Simulation summary

HSE06 hybrid DFT predicts that InNbCl3 (space group R-3) has a computed electronic band gap of 0.50 eV. r2SCANh predicts that ZnTiN2 (space group Cm) has a computed electronic band gap of 1.90 eV. r2SCAN meta-GGA gives monoclinic YScTe2Se2 (space group C2/c, monoclinic) a computed electronic band gap of 0.76 eV. GW (G₀W₀@r2SCAN) predicts that trigonal WAs2Te2 (space group P3m1, trigonal) (start: r²SCAN) has a computed electronic band gap of 1.07 eV.